{"formula": "Ta2Si", "sg": "I4/mcm, No. 140", "case": "randomly distributed Ta_Si substitutional defects, 19% of Si sites, equivalent to 6.2 per 100 total lattice sites", "xc": "PBEsol", "remark": "many defects may have changed form on relaxing", "root-mean-square displacement of atoms from their ideal lattice positions [Å]": 0.16, "largest principal strain against the perfect crystal at equal volume (in any cell, uncertain by up to 2 points) [%]": 1.4}
{"formula": "Al3Zr", "sg": "I4/mmm, No. 139", "case": "O atoms dispersed at random in the lattice interstices, D0_23 structure, 12.0 defects per 100 lattice sites", "xc": "PBEsol", "root-mean-square displacement of atoms from their ideal lattice positions [Å]": 0.13, "largest principal strain against the perfect crystal at equal volume (in any cell, uncertain by up to 2 points) [%]": 2.4, "average CN (interstitial–Al)": 3, "average CN (interstitial–Zr)": 0.9}
{"formula": "Ta", "sg": "Im-3m, No. 229", "case": "H atoms dispersed at random in the lattice interstices, defect-to-lattice-site ratio 12.0:100", "xc": "PBEsol", "root-mean-square displacement of atoms from their ideal lattice positions [Å]": 0.05, "largest principal strain against the perfect crystal at equal volume (in any cell, uncertain by up to 2 points) [%]": 0.2, "average CN (interstitial–Ta)": 4}
{"formula": "Al3Sc", "sg": "Pm-3m", "case": "randomly placed interstitial O atoms, 12.0 per 100 lattice sites", "xc": "PBEsol", "root-mean-square displacement of atoms from their ideal lattice positions [Å]": 0.12, "largest principal strain against the perfect crystal at equal volume (in any cell, uncertain by up to 2 points) [%]": 0.4, "average CN (interstitial–Al)": 3, "average CN (interstitial–Sc)": 1}
{"formula": "MoSi2", "sg": "I4/mmm, No. 139", "case": "randomly distributed P_Si substitutional defects, 9% of Si sites, equivalent to 5.8 per 100 total lattice sites", "xc": "PBEsol", "root-mean-square displacement of atoms from their ideal lattice positions [Å]": 0.02, "largest principal strain against the perfect crystal at equal volume (in any cell, uncertain by up to 2 points) [%]": 0.1}
{"formula": "Al", "sg": "Fm-3m, No. 225", "case": "N atoms dispersed at random in the lattice interstices, defect-to-lattice-site ratio 12.0:100", "xc": "PBEsol", "root-mean-square displacement of atoms from their ideal lattice positions [Å]": 0.11, "largest principal strain against the perfect crystal at equal volume (in any cell, uncertain by up to 2 points) [%]": 0.5, "average CN (interstitial–Al)": 4}
{"formula": "Ir", "sg": "Fm-3m, No. 225", "case": "randomly distributed P_Ir substitutional defects, defect-to-lattice-site ratio 5.8:100", "xc": "PBEsol", "root-mean-square displacement of atoms from their ideal lattice positions [Å]": 0.16, "largest principal strain against the perfect crystal at equal volume (in any cell, uncertain by up to 2 points) [%]": 0.3}
{"formula": "TaN", "sg": "P-6m2, No. 187", "case": "randomly distributed Cl_N substitutional defects, 24% of N sites, equivalent to 11.8 per 100 total lattice sites", "xc": "PBEsol", "remark": "the lattice partly rebuilt itself on relaxing; a cell changed shape, which a film might not allow; not fully relaxed", "root-mean-square displacement of atoms from their ideal lattice positions [Å]": 0.31, "largest principal strain against the perfect crystal at equal volume (in any cell, uncertain by up to 2 points) [%]": 7.5}
{"formula": "Ru", "sg": "P6_3/mmc, No. 194", "case": "N atoms dispersed at random in the lattice interstices, defect-to-lattice-site ratio 6.2:100", "xc": "PBEsol", "root-mean-square displacement of atoms from their ideal lattice positions [Å]": 0.09, "largest principal strain against the perfect crystal at equal volume (in any cell, uncertain by up to 2 points) [%]": 0.3, "average CN (interstitial–Ru)": 6}
{"formula": "W5Si3", "sg": "I4/mcm, No. 140", "case": "vacancies created by randomly removing W atoms, 10% of W sites, equivalent to 6.2 per 100 total lattice sites", "xc": "PBEsol", "root-mean-square displacement of atoms from their ideal lattice positions [Å]": 0.11, "largest principal strain against the perfect crystal at equal volume (in any cell, uncertain by up to 2 points) [%]": 0.4}
{"formula": "RuAl", "sg": "Pm-3m", "case": "randomly placed interstitial H atoms, 11.8 per 100 lattice sites", "xc": "PBEsol", "root-mean-square displacement of atoms from their ideal lattice positions [Å]": 0.07, "largest principal strain against the perfect crystal at equal volume (in any cell, uncertain by up to 2 points) [%]": 0.2, "average CN (interstitial–Al)": 2, "average CN (interstitial–Ru)": 2}
{"formula": "WSi2", "sg": "I4/mmm, No. 139", "case": "C atoms dispersed at random in the lattice interstices, defect-to-lattice-site ratio 12.2:100", "xc": "PBEsol", "remark": "the interstitials may not be on their most stable site; a cell changed shape, which a film might not allow", "root-mean-square displacement of atoms from their ideal lattice positions [Å]": 0.27, "largest principal strain against the perfect crystal at equal volume (in any cell, uncertain by up to 2 points) [%]": 4.3, "average CN (interstitial–Si)": 3, "average CN (interstitial–W)": 1.9}
{"formula": "CuAl2", "sg": "I4/mcm, No. 140", "case": "site-exchange disorder, long-range order parameter S = 0.89, with 1 fully ordered and 0 fully disordered", "xc": "PBEsol", "root-mean-square displacement of atoms from their ideal lattice positions [Å]": 0.08, "largest principal strain against the perfect crystal at equal volume (in any cell, uncertain by up to 2 points) [%]": 0.9}
{"formula": "Ti", "sg": "P6_3/mmc, No. 194", "case": "N atoms dispersed at random in the lattice interstices, defect-to-lattice-site ratio 6.2:100", "xc": "PBEsol", "root-mean-square displacement of atoms from their ideal lattice positions [Å]": 0.03, "largest principal strain against the perfect crystal at equal volume (in any cell, uncertain by up to 2 points) [%]": 0.2, "average CN (interstitial–Ti)": 6}
{"formula": "ZrN", "sg": "Fm-3m, No. 225", "case": "randomly distributed Al_Zr substitutional defects, 24% of Zr sites, equivalent to 12.0 per 100 total lattice sites", "xc": "PBEsol", "root-mean-square displacement of atoms from their ideal lattice positions [Å]": 0.11, "largest principal strain against the perfect crystal at equal volume (in any cell, uncertain by up to 2 points) [%]": 0.3}
{"formula": "Ru2Al3", "sg": "I4/mmm, No. 139", "case": "site-exchange disorder, long-range order parameter S = 0.75, with 1 fully ordered and 0 fully disordered", "xc": "PBEsol", "root-mean-square displacement of atoms from their ideal lattice positions [Å]": 0.18, "largest principal strain against the perfect crystal at equal volume (in any cell, uncertain by up to 2 points) [%]": 2.4}
{"formula": "RuSi", "sg": "Pm-3m, No. 221", "case": "randomly distributed Si_Ru substitutional defects, 12% of Ru sites, equivalent to 6.1 per 100 total lattice sites", "xc": "PBEsol", "remark": "many defects may have changed form on relaxing; not fully relaxed", "root-mean-square displacement of atoms from their ideal lattice positions [Å]": 0.27, "largest principal strain against the perfect crystal at equal volume (in any cell, uncertain by up to 2 points) [%]": 0.8}
{"formula": "TiSi2", "sg": "Fddd, No. 70", "case": "site-exchange disorder, long-range order parameter S = 0.51, with 1 fully ordered and 0 fully disordered", "xc": "PBEsol", "remark": "the lattice partly rebuilt itself on relaxing; a cell changed shape, which a film might not allow; not fully relaxed", "root-mean-square displacement of atoms from their ideal lattice positions [Å]": 0.55, "largest principal strain against the perfect crystal at equal volume (in any cell, uncertain by up to 2 points) [%]": 5.2}
{"formula": "Al3Ir", "sg": "P6_3/mmc, No. 194", "case": "randomly distributed Ir_Al substitutional defects, 8% of Al sites, equivalent to 6.2 per 100 total lattice sites", "xc": "PBEsol", "remark": "the perfect host distorts too; many defects may have changed form on relaxing", "root-mean-square displacement of atoms from their ideal lattice positions [Å]": 0.33, "largest principal strain against the perfect crystal at equal volume (in any cell, uncertain by up to 2 points) [%]": 1.7}
{"formula": "IrAl", "sg": "Pm-3m, No. 221", "case": "randomly distributed Cu_Al substitutional defects, 12% of Al sites, equivalent to 6.1 per 100 total lattice sites", "xc": "PBEsol", "root-mean-square displacement of atoms from their ideal lattice positions [Å]": 0.03, "largest principal strain against the perfect crystal at equal volume (in any cell, uncertain by up to 2 points) [%]": 0.1}
{"formula": "CoSi", "sg": "P2_13, No. 198", "case": "randomly distributed P_Si substitutional defects, 6% of Si sites, equivalent to 3.1 per 100 total lattice sites", "xc": "PBEsol", "root-mean-square displacement of atoms from their ideal lattice positions [Å]": 0.03, "largest principal strain against the perfect crystal at equal volume (in any cell, uncertain by up to 2 points) [%]": 0.2}
{"formula": "Al3V", "sg": "I4/mmm", "case": "randomly placed V atoms on Al sites, D022 structure, 6.2 per 100 lattice sites, or 8% of the Al sites, begun with parallel moments", "xc": "PBEsol", "root-mean-square displacement of atoms from their ideal lattice positions [Å]": 0.05, "largest principal strain against the perfect crystal at equal volume (in any cell, uncertain by up to 2 points) [%]": 0.7}
{"formula": "Ni2Al3", "sg": "P-3m1", "case": "randomly placed Al vacancies, 6.0 per 100 lattice sites, or 10% of the Al sites", "xc": "PBEsol", "root-mean-square displacement of atoms from their ideal lattice positions [Å]": 0.12, "largest principal strain against the perfect crystal at equal volume (in any cell, uncertain by up to 2 points) [%]": 0.9}
{"formula": "Pd2Si", "sg": "P-62m", "case": "randomly placed Pd atoms on Si sites, 12.2 per 100 lattice sites, or 37% of the Si sites", "xc": "PBEsol", "remark": "part may come from the host's own distortion; the lattice partly rebuilt itself on relaxing; a cell changed shape, which a film might not allow", "root-mean-square displacement of atoms from their ideal lattice positions [Å]": 0.56, "largest principal strain against the perfect crystal at equal volume (in any cell, uncertain by up to 2 points) [%]": 16.3}
{"formula": "NbSi2", "sg": "P6_222, No. 180", "case": "site-exchange disorder, long-range order parameter S = 0.50, with 1 fully ordered and 0 fully disordered", "xc": "PBEsol", "remark": "the lattice partly rebuilt itself on relaxing; not fully relaxed", "root-mean-square displacement of atoms from their ideal lattice positions [Å]": 0.57, "largest principal strain against the perfect crystal at equal volume (in any cell, uncertain by up to 2 points) [%]": 2.9}
{"formula": "HfSi2", "sg": "Cmcm, No. 63", "case": "vacancies created by randomly removing Si atoms, 9% of Si sites, equivalent to 5.9 per 100 total lattice sites", "xc": "PBEsol", "root-mean-square displacement of atoms from their ideal lattice positions [Å]": 0.08, "largest principal strain against the perfect crystal at equal volume (in any cell, uncertain by up to 2 points) [%]": 0.5}
{"formula": "TiAl", "sg": "P4/mmm, No. 123", "case": "vacancies created by randomly removing Al atoms, 24% of Al sites, equivalent to 11.8 per 100 total lattice sites", "xc": "PBEsol", "remark": "the lattice partly rebuilt itself on relaxing; a cell changed shape, which a film might not allow", "root-mean-square displacement of atoms from their ideal lattice positions [Å]": 0.84, "largest principal strain against the perfect crystal at equal volume (in any cell, uncertain by up to 2 points) [%]": 22.8}
{"formula": "TaC", "sg": "Fm-3m, No. 225", "case": "randomly distributed H_C substitutional defects, 12% of C sites, equivalent to 5.8 per 100 total lattice sites", "xc": "PBEsol", "root-mean-square displacement of atoms from their ideal lattice positions [Å]": 0.04, "largest principal strain against the perfect crystal at equal volume (in any cell, uncertain by up to 2 points) [%]": 0.1}
{"formula": "CuAl", "sg": "C2/m, No. 12", "case": "randomly distributed Cu_Al substitutional defects, 6% of Al sites, equivalent to 3.0 per 100 total lattice sites", "xc": "PBEsol", "root-mean-square displacement of atoms from their ideal lattice positions [Å]": 0.06, "largest principal strain against the perfect crystal at equal volume (in any cell, uncertain by up to 2 points) [%]": 0.8}
{"formula": "NiSi", "sg": "Pnma, No. 62", "case": "site-exchange disorder, long-range order parameter S = 0.90, with 1 fully ordered and 0 fully disordered", "xc": "PBEsol", "root-mean-square displacement of atoms from their ideal lattice positions [Å]": 0.16, "largest principal strain against the perfect crystal at equal volume (in any cell, uncertain by up to 2 points) [%]": 1.7}
{"formula": "VSi2", "sg": "P6_222, No. 180", "case": "site-exchange disorder, long-range order parameter S = 0.50, with 1 fully ordered and 0 fully disordered", "xc": "PBEsol", "remark": "the lattice partly rebuilt itself on relaxing; a cell changed shape, which a film might not allow", "root-mean-square displacement of atoms from their ideal lattice positions [Å]": 0.43, "largest principal strain against the perfect crystal at equal volume (in any cell, uncertain by up to 2 points) [%]": 4.1}
{"formula": "TiN", "sg": "Fm-3m", "case": "randomly placed C atoms on N sites, 2.9 per 100 lattice sites, or 6% of the N sites", "xc": "PBEsol", "root-mean-square displacement of atoms from their ideal lattice positions [Å]": 0.01, "largest principal strain against the perfect crystal at equal volume (in any cell, uncertain by up to 2 points) [%]": 0.2}